[PBEsol on r²SCAN geometries] m-HfO2(001) between two Ti3AlC(001) contacts, Mg on Hf's site (2.9 Å into the monoclinic HfO2(001) from the electrode's outer plane; nearest its centre are Mg at 0.0 Å, O at 1.9 Å and O at 2.0 Å) in a stack (remark: atoms' shifts narrowly missed their lab check; one small model of the interface; the stack's own moments are left out): initial-state Ti 2p binding-energy shift caused by the defect (one atom 3.6 Å from the defect's centre) = 0.05 eV, initial-state Hf 4f binding-energy shift caused by the defect (one atom 3.7 Å from the defect's centre) = -0.22 eV, initial-state O 1s binding-energy shift caused by the defect (one atom 3.8 Å from the defect's centre) = -0.17 eV
[HSE06] wurtzite AlN (space group P6_3mc), pair made of H at an interstitial site and Li incorporated on the Al sublattice (H_i–Li_Al), charge +1, spin 1, about Cs symmetry, nucleus: Al with 4 N at 1.87 to 1.90 Å, 1.9 Å from the atom with the most spin, mean of 4 alike (remark: the ground state is unsure; the isotropic part lacks core polarization): principal ²⁷Al hyperfine value (smallest in size) = -12.9 MHz, principal ²⁷Al hyperfine value (middle in size) = -14.3 MHz, principal ²⁷Al hyperfine value (largest in size) = -14.7 MHz
[HSE06 on r²SCAN geometries] amorphous In-Ga-Zn oxide (In:Ga:Zn = 1:3:2), O atom (bonded to 3 Ga at 1.80 to 2.10 Å), defect-free, quenched sample 6 (remark: such values missed their lab check; a learned potential made the glass): quadrupole coupling C_Q of ¹⁷O = 5.69 MHz
[rev-vdW-DF2] Al(N(CH3)2)3 adsorbed on Al/Ni-terminated NiAl(110) precovered with 3.0 (Cp) per nm², supercell area of 1.64 nm²: longest Al-N bond length within the adsorbate = 1.81 Å, C-N bond length within the adsorbate = 1.45 Å
[HSE06 on r²SCAN+rVV10 geometries] polar Pca2₁ phase of ZrO2 with 6.25 cat.% La and compensating vacancies on 1.56% of O sites, (111) film biaxially strained by -2%, one Zr30La2O63 SQS, P reversal in 32 f.u., lowest path found, path unconstrained (remark: not checked against measurements): switching barrier = 33.0 meV per formula unit
[PBEsol] Si0.5Ge0.5(100)-(2×1), with one H on each dimer atom, band of the Ge-H stretch of GeH bonded to Ge and two Si (one mode per cell) at the reacting site before the step Si-H* + Hf(NEtMe)4 → Si-Hf(NEtMe)3* + HNEtMe, 1.2 nm² cell (remark: not checked against measurements; one random arrangement of the alloy): infrared intensity (per cell, field normal to the surface) = 14 km/mol
[HSE06] HfSiO4 (space group I41/amd), Sb on Hf's site, charge -2, spin 1/2, about D2d symmetry, nucleus: O with 1 Si at 1.61 Å and 1 Hf at 2.03 Å, 2.64 Å from the atom with the most spin, mean of 4 alike (remark: this charge is never the stable one): isotropic ¹⁷O hyperfine coupling a = -93.0 MHz, axial ¹⁷O hyperfine coupling b (A∥ = a + 2b) = -8.73 MHz, quadrupole coupling eQVzz/h of ¹⁷O = -4.00 MHz, field-gradient asymmetry η = 0.14, net spin on the atom (in its Voronoi cell) = 0.081 electrons, net s spin on the atom (in its PAW sphere) = 0.010 electrons
[RPBE//rev-vdW-DF2] CHOH adsorbed on Ir(111) precovered with 1.9 (Cp) per nm², 1.61 nm² cell (remark: the same calculation in rev-vdW-DF2 missed its lab check on clean surfaces; the layer has a lower arrangement that the search missed; the clean surface's cell may differ in width): change in adsorption energy from the clean surface (positive if weaker) = 0.36 eV
[harmonic transition-state theory on rev-vdW-DF2] reaction Ru(CH3)Cp(CO)2* → Ru(CH3)Cp(CO)* + CO* on Ru(0001) precovered with 7.5 CO per nm², supercell area of 1.59 nm² (remark: this method missed its lab check on clean surfaces' barriers; may be too fast, as any rise to the separated fragments isn't counted): log10 of the forward rate constant in s⁻¹ (200 °C) = 9.0, log10 of the forward rate constant in s⁻¹ (300 °C) = 9.8, log10 of the forward rate constant in s⁻¹ (400 °C) = 10.2, log10 of the reaction probability per collision from the gas (300 °C, if the layer doesn't block it) = 0.0
[r²SCAN] DB_Si (back-bonded to 1 Ge + 1 O + 1 Si) in the near-interface region of SiO2/Si0.5Ge0.5(001) with Si0.5Ge0.5 strained in plane to Si, 0.7 Å into the Si0.5Ge0.5 from interface 2, total charge 0, reaction: Si-H + H′2 → Si-H′ + HH′ (remark: one path at one site in one model; the products have a lower arrangement; the same calculation in HSE06 missed its lab check): reverse barrier = 1.39 eV
[r²SCAN+rVV10//rev-vdW-DF2] SiH3SiH2 adsorbed on Si-terminated CoSi2(111) precovered with 1.3 iPr-amd per nm², 1.49 nm² cell, iPr-amd: N,N'-diisopropylacetamidinate (remark: the same calculation in rev-vdW-DF2 missed its lab check on clean surfaces): formation energy (against SiH4(g) and H2(g)) = -1.03 eV
[TASK on r²SCAN geometries] heavily tin-doped BP (F-43m, 1.3×10²¹ dopant atoms/cm³ on 3.12% of the boron sites), neutral dopants arranged periodically, fixed undoped r2SCAN cell, without spin-orbit interaction (remark: not checked against measurements): theoretical band gap of the undoped host = 1.479 eV
[r²SCAN+rVV10] OH-terminated amorphous Ta2O5 (4.7 OH nm⁻²), etch step *Ta + *OH + HF(g) → *Ta-F + H2O(g) (HF turning OH into H2O), site Ta initially bonded to O at 1.90, 1.90, 1.90, 2.04, 2.09 and 2.10 Å, 1.27 nm² cell (remark: not checked against measurements; a higher saddle may lie on the way; one patch of a glass that a learned potential made; the saddle covers only a later part of the step; the surface is metastable, as it has a lower form): transition-state energy (relative to the separated reactants) = -0.56 eV
[BEEF-vdW on rescaled rev-vdW-DF2 geometries] single Ga-for-Ni substitution in the top atomic plane of a ferromagnetic Ni(100) slab (remark: the same calculation in rev-vdW-DF2 missed its lab check on pure metals): substitution energy (Ga taken from gaseous GaH3 minus 3/2 H2, Ni returned to ferromagnetic solid Ni) = -2.85 eV, segregation energy (from the like site 5.2 Å deep, negative if this site is favored) = -0.51 eV
[r²SCAN with a full core hole] amorphous indium-zinc oxide (1:1 In:Zn), O atom (of a hydroxyl; neighbours In at 2.08 Å (which has 5 O), In at 2.32 Å (6 O), In at 2.39 Å (6 O); H at 1.013 Å; 1.01 Å from the defect) at interstitial H (charge +1; as a hydroxyl; nearest metals Zn at 2.5 Å, In at 2.6 Å, In at 2.6 Å, In at 2.7 Å and In at 3.1 Å) (remark: such values missed their lab check; a learned potential made the glass; includes a lasting rearrangement of the glass): shift of the onset of the O K-edge absorption (relative to the same atom without the defect) = 1.98 eV, shift of the centroid of the O K-edge absorption (relative to the same atom without the defect) = 1.33 eV
[DD-PBE0 on HSE06 geometries] zircon (ZrSiO4), pair made of a vacancy on the O sublattice and La incorporated on the Zr sublattice (V_O–La_Zr), charge 0, spin 1/2, about Cs symmetry, nucleus: O with 1 Si at 1.61 Å and 2 Zr at 2.22 to 2.26 Å, 1.61 Å from the atom with the most spin (remark: this charge is never the stable one): isotropic ¹⁷O hyperfine coupling a = -55.0 MHz, axial ¹⁷O hyperfine coupling b (A∥ = a + 2b) = -14.2 MHz, quadrupole coupling eQVzz/h of ¹⁷O = 3.47 MHz, net spin on the atom (in its Voronoi cell) = 0.088 electrons
[HSE06] Si vacancy near the SiO2/Si(111) interface, depth 1.5 Å in Si (interface 2), site coordinated by 4 Si (remark: one site in one model; one charge is only metastable; the defect moves or rebonds away from this site; this method missed its lab check): transition level above valence band of Si (+2/+1) = -0.36 eV, transition level below conduction band of Si (+2/+1) = 1.49 eV, transition level above valence band of amorphous SiO2 (+2/+1) = 3.28 eV, transition level below conduction band of amorphous SiO2 (+2/+1) = 4.19 eV
[RPBE] Ru in place of Al at the Σ11 (113)[1-10] symmetric tilt boundary of an L1_2 Al3Sc bicrystal, 1 solute atom per 1.11 nm² (remark: not checked against measurements): Rice-Wang change in the work of separation per solute atom (negative if embrittling) (solute left where the cleavage finds it) = 0.17 eV
[HSE06 on r²SCAN geometries] amorphous indium-zinc oxide (2:1 In:Zn), In atom (bonded to 6 O at 2.12 to 2.23 Å), defect-free quenched configuration #6 (remark: such values missed their lab check, which had only other elements; a learned potential made the glass): quadrupole coupling C_Q of ¹¹⁵In = -117 MHz
[CCSD(T)//ωB97X-D3(BJ)] the gas-phase addition OsO4 + N2H4 → OsO3(NH2NH)(OH) (remark: not checked against measurements; a species has a lower, rearranged form): reaction enthalpy at 298 K = 54.4 kJ/mol
[optB88-vdW//rev-vdW-DF2] reaction Zr(cyclo[CCHCHCHCH])Cl3* → ZrCl3* + cyclo[CCHCHCHCH]* on Al-terminated D023-ZrAl3(110) (remark: this method puts whole depositions too far uphill): reaction energy (each species adsorbed separately) = 0.98 eV
[r²SCAN on r²SCAN+rVV10 geometries] bare W(110), B atom (in BH2; bonded to 2 H, and to 4 W of the surface) of the adsorbed product of the step BH3 → BH2* + H*, coverage 0.88 per nm² (remark: the product may have lower forms): Bader charge of B (ground state) = 0.33 e, Bader charge of B (with the core hole, counting its charge) = -0.95 e, adsorbate's gain of Bader electrons with the core hole (which overstates the charge transfer) = 1.08
[HISS] wurtzite BeO, vacancy on the O sublattice (V_O), spin magnetic moments of 1 and 0 μB in charge states -1 and -2, respectively (remark: one charge is never the lowest (negative U); such values missed their lab check): emission width at 0 K (hole capture at charge -2) = 0.73 eV
[HSE06] alpha-Al2O3 (space group R-3c), Cl on O's site next to F on O's site, charge +1, spin 1/2, about C1 symmetry, nucleus: F with 2 Al at 1.77 to 1.81 Å, part of the defect, 2.51 Å from the atom with the most spin (remark: this charge is never the stable one; in a test radical the isotropic part was over 25% off the all-electron value): principal ¹⁹F hyperfine value (smallest in size) = 1401 MHz, principal ¹⁹F hyperfine value (middle in size) = 1406 MHz, principal ¹⁹F hyperfine value (largest in size) = 1732 MHz, core-polarization part of the isotropic ¹⁹F hyperfine coupling = -44.9 MHz
[LAK on r²SCAN geometries] amorphous indium-gallium oxide (3:1 In:Ga), In atom (bonded to 6 O; 3.91 Å from the defect) at interstitial H (charge -1; as H on metal; nearest metals In at 1.8 Å, In at 1.9 Å, Ga at 2.8 Å, In at 3.1 Å and In at 3.4 Å) (remark: such values missed their lab check, which had only other elements; a learned potential made the glass; usually not the lowest form at this charge): quadrupole coupling C_Q of ¹¹⁵In = 207 MHz
[HSE06 on r²SCAN geometries] amorphous 2:1:3 indium-gallium-zinc oxide, O atom (neighbours Ga at 1.95 Å (which has 5 O), Zn at 2.11 Å (3 O), In at 2.34 Å (5 O), In at 2.36 Å (6 O), In at 2.46 Å (5 O); 2.1 Å from the defect) at an O vacancy (charge 0; the missing O was bonded to 2 In and 1 Zn; nearest metals Zn at 1.3 Å, In at 2.1 Å, In at 2.2 Å, Ga at 2.9 Å and Ga at 3.0 Å) (remark: such values missed their lab check; a learned potential made the glass; the sign means little, as η is near 1): quadrupole coupling C_Q of ¹⁷O = -2.31 MHz, field-gradient asymmetry η = 0.84
[r²SCAN] amorphous indium-gallium oxide (1:5 In:Ga), O atom (bonded to 1 In and 2 Ga; 2.79 Å from the defect) at an O vacancy (charge +2; the missing O was bonded to 1 In and 2 Ga; nearest metals Ga at 1.9 Å, In at 2.2 Å, Ga at 2.3 Å, Ga at 3.2 Å and Ga at 3.3 Å) (remark: not checked against measurements; a learned potential made the glass; without the cell's charged background, about 0.2 eV higher per unit of positive charge; with the core hole its sign may differ): initial-state O 1s binding-energy shift (relative to its element's mean in the defect-free film) = 0.04 eV, initial-state O 1s binding-energy shift (relative to the same atom without the defect) = -0.24 eV
[HSE06 (relaxed in HSE06)] Cl_O in amorphous In-Ga-Zn-O (In:Ga:Zn = 3:2:1) (remark: a learned potential made the glass; not checked against measurements; some of its traps are shallow in r2SCAN, and may ionise in a larger cell): standard deviation over sites of the transition level (+1/-1) = 0.27 eV
[HSE06] ordered Mg0.5Zn0.5Se (space group P-4m2), Rh incorporated on the Zn sublattice (Rh_Zn), ordered alloy: zero phonon line (hole capture at charge -1) = 2.17 eV, relaxation energy (hole capture at charge -1) = 0.45 eV, mean phonon energy (hole capture at charge -1) = 22 meV, lower bound on the Huang Rhys factor (hole capture at charge -1) = 20.9, classical barrier to nonradiative capture (hole capture at charge -1) = 1.63 eV, emission peak if radiative (hole capture at charge -1) = 1.72 eV
[r²SCAN] monoclinic Ga2O3, pair made of a vacancy on the O sublattice and S incorporated on the O sublattice (V_O–S_O), lowest formation energy configuration for each q (remark: not checked against measurements): lowest principal value of the elastic dipole (positive if it expands the crystal) (charge +2, Fermi level at the valence band top) = 10.9 eV, middle principal value of the elastic dipole (positive if it expands the crystal) (charge +2, Fermi level at the valence band top) = 18.7 eV, highest principal value of the elastic dipole (positive if it expands the crystal) (charge +2, Fermi level at the valence band top) = 25.2 eV
[B2GP-PLYP-D3(BJ)//ωB97X-D3(BJ)] the gas-phase ion-pair formation e⁻ + CoH(cod) → CoH⁻ + cod⁺ + e⁻, cod: 1,5-cyclooctadiene (remark: not checked against measurements; a ground state's spin is unsure; spin-contaminated; an electronic state is unsure): thermochemical threshold energy at 0 K = 9.50 eV
[DD-PBE0 on HSE06 geometries] wurtzite GaN, pair made of F incorporated on the N sublattice and B incorporated on the Ga sublattice (F_N–B_Ga), charge +1, spin 1/2, about C1 symmetry, nucleus: Ga with 4 N at 1.93 to 1.96 Å, 3.15 Å from the atom with the most spin (remark: this charge is never the stable one; the isotropic part lacks core polarization): isotropic ⁶⁹Ga hyperfine coupling a = 91.5 MHz, axial ⁶⁹Ga hyperfine coupling b (A∥ = a + 2b) = 3.54 MHz